## amorphous In-Ga-Zn oxide (In:Ga:Zn = 1:3:2), Ga atom (bonded to 4 O; 3.68 Å from the defect) at interstitial H (charge +1; as a hydroxyl; nearest metals Ga at 2.4 Å, In at 2.6 Å, Ga at 2.7 Å, Zn at 2.9 Å and Ga at 3.2 Å)
r²SCAN results
remark: such values missed their lab check; a learned potential made the glass
quadrupole coupling C_Q of ⁷¹Ga: 22.4 MHz
field-gradient asymmetry η: 0.54